Q: What does r2SCAN give for Rb2U3TcO12 in R-3m?
A: The saturation magnetisation μ_0M_s is 0.11 T.

Task: estimate the r²SCAN+U result for orthorhombic CaNi₂(VO)₂(PO₄)₄ in #26.
Answer: saturation magnetisation μ_0M_s 0.14 T

Task: estimate the r²SCAN+U+rVV10 result for RbCoIrCl6 in C2.
Answer: saturation magnetisation μ_0M_s 0.14 T

Task: estimate the r²SCAN+U result for trigonal CoTiRuO₆ in #163.
Answer: saturation magnetisation μ_0M_s 0.12 T and spin polarization P at the Fermi energy -100 %